monoclinic HfO2 (P21/c), interstitial Ag, charge 0, spin 1/2, about C1 symmetry, nucleus: O with 3 Hf at 2.15 to 2.16 Å and 1 Ag at 2.18 Å, 2.18 Å from the atom with the most spin / HSE06 (remark: this charge is never the stable one) / isotropic hyperfine parameter a for ¹⁷O: -28.6 MHz / electron–nuclear dipolar coupling constant T for ¹⁷O (A∥ = A_iso + 2T): -13.2 MHz / Voronoi spin population of the atom: 0.080 electrons / spin-up minus spin-down s occupation in the atom's PAW sphere: 0.004 electrons / site-projected net spin of p character (PAW sphere): 0.063 electrons
alpha-Al2O3 (R-3c), Ca on Al's site next to interstitial Cu, charge -1, spin 1/2, about C3 symmetry, nucleus: O with 3 Al at 1.79 to 1.88 Å and 1 Cu at 2.10 Å, 2.46 Å from the atom with the most spin, mean of 3 alike / r2SCAN on HSE06 geometries (remark: this charge is never the stable one; in a test radical the isotropic part was over 25% off the all-electron value) / isotropic hyperfine parameter a for ¹⁷O: -167 MHz / electron–nuclear dipolar coupling constant T for ¹⁷O (A∥ = A_iso + 2T): -14.1 MHz